Y2Ir5B4 [#69]
functional: PBEsol
formation energy: -0.8 eV/atom

NiCd [Fd-3m]
functional: r2SCAN
formation energy: 0.0 eV/atom

Ca12PbTi11(BO3)24 [#2]
functional: r2SCAN
formation energy: -3.0 eV/atom

SrCu3Sn4O12 [#204]
functional: r2SCAN+U
formation energy: -1.8 eV/atom

Na6Hf2O7 [#15]
functional: r2SCAN+rVV10
formation energy: -2.5 eV/atom

BaCrN2 [Cmce]
functional: r2SCAN
formation energy: -1.0 eV/atom

Y3Cu4W8SbO32 [#5]
functional: HSE06
formation energy: -2.1 eV/atom

TaRuPd2 [#139]
functional: r2SCAN
formation energy: -0.3 eV/atom

CsHf2(AsO4)3 [#167]
functional: r2SCAN
formation energy: -2.3 eV/atom

Ta4CoC2 [Cmcm]
functional: r2SCAN
formation energy: -0.6 eV/atom

TaS5 [#11]
functional: r2SCAN+rVV10
formation energy: -0.5 eV/atom

HfSn15Te16 [#166]
functional: r2SCAN+rVV10
formation energy: -0.3 eV/atom

Sc3Te2Se2 [C2/m]
functional: r2SCAN
formation energy: -1.7 eV/atom

Ta4Ni3 [#191]
functional: PBEsol
formation energy: -0.2 eV/atom

LaNiZn [#189], spin-unpolarized
functional: r2SCAN
formation energy: -0.4 eV/atom

Ir8As23N [#6]
functional: r2SCAN
formation energy: -0.4 eV/atom